compound, space group, system, functional, remark, result
interstitial Pt in amorphous Ta75Si25, -, "seeded in the largest open-volume sites and relaxed, site-averaged", r2SCAN, a learned potential made the glass, electrons lost by Pt at the lowest-barrier hop's transition state (Bader analysis) -1.79 e; VB(Pt) at the TS of the lowest-Ea hop 21.5 Å³; magnetic moment of Pt at the saddle point of the lowest-barrier hop 0 Bohr magnetons; closest-atom distance from Pt at the transition state of the lowest-barrier diffusion hop 2.41 Å
Pt on Ti's site in amorphous Ti38B25N37, -, mean over sites, r2SCAN, a learned potential made the glass, Bader partial charge of platinum -0.36 e; volume of the Bader basin of Pt 19.9 Å³; m_Pt 0 Bohr magnetons; separation of the platinum atom from its closest neighbor 2.07 Å
TiSi2 (titanium silicide), Cmcm, "Pt diffusion via vacancies, on the Ti site, paired with a V_Ti, axes a < c < b", r2SCAN, -, Bader atomic charge of platinum in the transition-state configuration -1.94 e; μ(Pt) at the transition state 0 Bohr magnetons; defect relaxation volume in the saddle-point configuration 10.2 Å³; shortest Pt–Si separation in the transition-state geometry 2.32 Å; shortest Pt–Ti separation in the transition-state geometry 2.90 Å
Ni2Si (nickel silicide), Pnma, "single additional Pt atom, kick-out configuration on an Ni site", r2SCAN, -, "partial charge on platinum from Bader analysis -0.95 e; Pt site moment, m(Pt) 0 Bohr magnetons; defect relaxation volume 23.4 Å³; nearest Pt–Si separation 2.41 Å; nearest Pt–Ni separation 2.65 Å"